| formula | symmetry | case | theory | result |
|---|---|---|---|---|
| alpha-O | C2/m | started as C2/c | OFR2 | maximum spin magnetic moment on a single atom 0.809 μ_B |
| CaMnSb2 | P4/nmm | +1.5% (001) biaxial strain | TASK | maximum spin magnetic moment on a single atom 4.324 μ_B |
| Cs2UCl6 | P-3m1 | - | HSEsol | maximum spin magnetic moment on a single atom 1.867 μ_B |
| MnGeSe4 | C2/m | collinear AFM, moments changing sign from one (110) plane to the next | HSE06 | maximum spin magnetic moment on a single atom 3.631 μ_B |
| MnTcF6 | Fm-3m | collinear AFM, moments changing sign from one (111) plane to the next | PBEsol | maximum spin magnetic moment on a single atom 4.408 μ_B |
| Fe3As2O8 | P-1 | -2% biaxial strain in the (001) plane | HISS | maximum spin magnetic moment on a single atom 3.548 μ_B |
| CoAg3Cu2 | C2/m | spin-parallel state | LDA | maximum spin magnetic moment on a single atom 1.553 μ_B |
| Ba2CoZnO2S2 | P3m1 | +3.6% (0001) biaxial strain | HSE06 | maximum spin magnetic moment on a single atom 2.315 μ_B |
| BaAl2Fe2O7 | P6_3/m | external pressure of 4.5 GPa | TASK | maximum spin magnetic moment on a single atom 4.260 μ_B |
| CrPt2In | P4/mmm | - | LDA | maximum spin magnetic moment on a single atom 3.347 μ_B |
| Li2MnCl4 | I-4 | uud state | r2SCAN | maximum spin magnetic moment on a single atom 4.373 μ_B; E − E(FM start) -0.296 meV per Mn atom |
| W2VSnS8 | Imm2 | -2.25% biaxial strain in the (010) plane | HSE12s | maximum spin magnetic moment on a single atom 1.626 μ_B |